Calculated properties

SnCaTe2 [No. 123] / r2SCAN / m_e*: 0.11 m_e
ordered KI1.5Cl0.5 [No. 2] / PBEsol+D3 (remark: doubtful) / m_e*: 0.59 m_e
RbCsSe [P4/nmm] / PBEsol / m_e*: 0.31 m_e
Pb2SrO2F2 [No. 12] / rVV10 / m_e*: 0.78 m_e
CsKMg2Sb2 [P4mm] / r2SCAN / m_e*: 0.30 m_e
TaCu3S3Te [No. 160] / LDA / m_e*: 1.16 m_e
K2TeS3 [Cc] / mBEEF (remark: doubtful) / m_e*: 1.12 m_e
YCsSe2 [No. 166] / PBEsol / m_e*: 0.45 m_e
ordered Sc0.25Ga0.25Al0.5N [No. 10] / HSE06 / m_e*: 0.30 m_e
Na3Fr2I2Br3 [No. 12] / HSE06 / m_e*: 0.32 m_e
Pb2CdI6 [No. 12] / LDA / m_e*: 0.38 m_e
chalcopyrite GaLiSe2 / r2SCAN / m_e*: 0.28 m_e
BiCa2SbO6 [No. 148] / mBJ / m_e*: 0.57 m_e
MgPtO3 [Cmcm] / r2SCAN (remark: doubtful) / m_e*: 1.24 m_e
SrBaRbO6Br [No. 160] / r2SCAN+D3(BJ) / m_e*: 0.72 m_e
TaSnAsO6 [No. 149] / HISS / m_e*: 0.73 m_e
ordered Cd0.5Zn0.5S0.25Se0.75 [No. 160] / r2SCAN / m_e*: 0.12 m_e
K2Li4LaAcAs4 [C2/m] / r2SCAN (remark: doubtful) / m_e*: 0.77 m_e
PtSrSeO6 [No. 149] / r2SCAN / m_e*: 1.61 m_e
Al2Cd3Se6 [No. 146] / v2-sregTM / m_e*: 0.18 m_e
CsK4Cl5 [Immm] / LDA / m_e*: 0.42 m_e
ordered Cs0.5Rb0.5KSe [No. 99] / OFR2 / m_e*: 0.29 m_e
Cs2TeN2 [No. 166] / MS-PBEl / m_e*: 1.69 m_e
Hf4N4AtBr3 [Fmm2] / HSE06+D3(BJ) / m_e*: 0.47 m_e
Pb5ZnS3Se3 [R3] / PBEsol / m_e*: 0.50 m_e
Mg2Pb2SSe3 [P3m1] / PBEsol / m_e*: 0.65 m_e
YAsO3 [No. 160] / r2SCAN / m_e*: 0.89 m_e
Sc2PbSnO6 [R-3] / TM / m_e*: 0.86 m_e
ZrRb2ClI4Br [No. 107] / r2SCAN+rVV10+SOC (remark: doubtful) / m_e*: 1.07 m_e
Rb2MgI2Cl2 [I4/mmm] / LDA / m_e*: 0.34 m_e
AgCs2Cl [No. 123] / LDA / m_e*: 0.35 m_e
LiClF2 [P63/mmc] / mBJ / m_e*: 1.37 m_e